Computed values

Task: estimate the ωB97M-V/SMD//B3LYP-D4 result for Si–O bond scission by aqueous HF in the presence of H3O⁺ for the SiH2(OH)–OSiH3 cluster model of hydrogen silsesquioxane (HSQ) (associative mechanism, 3 additional explicit waters, preformed etchant complex at 1 mol/L) (remark: this method missed its lab check).
Answer: G(reactant complex) − G(separated reactants) at 25 °C 32.5 kJ mol⁻¹, ΔG(separated reactants → TS1) for Si-F formation with 3 H transfers at 25 °C 58.4 kJ mol⁻¹, ΔG of the first intermediate (adduct) vs. separated reactants at 25 °C 16.9 kJ mol⁻¹, G_rel of intermediate 2 (adduct, 25 °C, reference: reactants at infinite separation) 46.8 kJ mol⁻¹, free energy of adduct intermediate IM3 with respect to the isolated reactants at 25 °C 25.6 kJ mol⁻¹ and Gibbs free energy of the product complex relative to the separated reactants at 25 °C 15.2 kJ mol⁻¹

Task: estimate the r²SCAN result for a Zn atom (bonded to 4 O; 2.98 Å from the defect) at an O vacancy (charge 0; the missing O was bonded to 1 In, 1 Ga and 1 Zn; nearest metals Ga at 1.4 Å, Zn at 1.8 Å, In at 2.2 Å, Zn at 3.0 Å and In at 3.5 Å) in low-density amorphous InGaZnO4 (5.24 g/cm³) (remark: not checked against measurements; a learned potential made the glass; with the core hole its sign may differ).
Answer: initial-state Zn 1s core-level binding energy shift relative to the Zn average in the defect-free film 0.29 eV and Zn 1s binding energy shift in the initial-state approximation, relative to the same atom without the defect -0.11 eV

Q: What does CCSD(T)//PBE0-D3(BJ) give for the gas-phase reaction InF3(SMe2) → InF3 + Me2S?
A: The bond dissociation enthalpy (BDE) at 298 K is 124.3 kJ mol⁻¹.

Task: estimate the ωB97M-V//ωB97X-D3(BJ) result for gas-phase OH⁺ formation via e⁻ + Lu(OH)3 → Lu(OH)2 + OH⁺ + 2e⁻ (remark: not checked against measurements).
Answer: E_th (thermochemical, 0 K) 18.16 eV